Simulation summary

Crystal & Space group & System & Functional & Result \\
\hline
Ga2AlSb3 & #119 & - & GGA-PBE & bulk modulus B 45 GPa \\
In2GaSb3 & #156 & - & GGA-PBE & bulk modulus B 38 GPa \\
AuHg3 & #223 & - & optB88-vdW & enthalpy of formation 0.0 eV atom⁻¹ \\
WSi & #65 & - & GGA-PBEsol & volume 14 Å³/atom \\
Pb2ZrSnO6 & #8 & (001) plane strained biaxially by -1.2% & SevenNet-0+D3(BJ) (machine-learned potential) & energy relative to the unstrained structure 2.755 meV per atom; direction-averaged in-plane stress σip (positive for tension) -2.444 GPa \\
BaSrTa2O6 & #38 & in the unit cell of BaSrRu2O6 & GGA-PBE & DOS within ~0.2 eV of EF 0.272 states/eV per atom \\
Sr2HfSnO6 & #83 & uniaxial strain ε = -0.8% along [100] & GGA-PBE & theoretical bandgap 3.4 eV \\
Co2AgAl & #187 & - & WC & DOS within ~0.2 eV of EF 1.215 states/eV per atom; average vF 2.136 10⁵ m/s; DOS spin polarization near EF -57.58 %; maximum spin magnetic moment on a single atom 1.128 Bohr magnetons \\
Zr3TiPt4Si4 & Pm & +1% biaxial strain in the (001) plane & r²SCAN & energy relative to the unstrained structure 3.337 meV per atom; direction-averaged in-plane stress σip (positive for tension) 3.358 GPa \\
Ga2Al2N3As & #160 & - & MACE-MPA-0 (machine-learned potential) & enthalpy of formation -0.7 eV atom⁻¹ \\
K2SeBr6 & #225 & uniaxial strain ε = -1% along [111] & r²SCAN & energy relative to the unstrained structure 0.290 meV per atom; longitudinal stress in uniaxial tension (+) or compression (−) -0.255 GPa \\
Ga4As2NSb & Pm & - & GGA-PBE & enthalpy of formation -0.1 eV atom⁻¹ \\